Si–C bond scission by water in the low-k SiOCH cluster model Si(OH)3–CH3 under aqueous conditions, no further explicit waters, etchant at 1 mol/L, direct path with no adduct | r²SCAN-D4/SMD//B3LYP-D4 (remark: this method missed its lab check; the change with temperature is unreliable) | decadic logarithm of the Eyring–Polanyi rate per bond in s⁻¹ at 80 °C in neat water: -16.5 | decadic logarithm of the Eyring–Polanyi rate per bond in s⁻¹ at 160 °C in neat water: -12.1
Si–N bond-breaking reaction between H3PO4 and Si(NH2)3-NH2 (silicon nitride in the cluster approximation) under aqueous conditions, 6 further explicit waters, etchant at 1 mol/L, associative path | LC-ωPBE-D3(BJ)/SMD//B3LYP-D4 (remark: this method missed its lab check; the change with temperature is unreliable; ωB97M-V's Si-N barriers are far below those from measured etch rates) | per-bond log10 TST rate (rate in s⁻¹) for 1 M etchant at T = 80 °C: 6.0 | per-bond log10 TST rate (rate in s⁻¹) for 1 M etchant at T = 160 °C: 7.7